Simulation summary

- Lu2S2Se in Immm: MACE-MPA-0+D3(BJ) (machine-learned potential) cell volume per atom 24.3 Å^3/atom
- intermetallic BaAgAuGa2 in Imm2: HSE cell volume per atom 23.6 Å^3/atom
- B2CdGeO6 in R-3: GGA-PBEsol cell volume per atom 9.7 Å^3/atom
- CuAg2In in I4/mmm: GGA-PBEsol cell volume per atom 16.4 Å^3/atom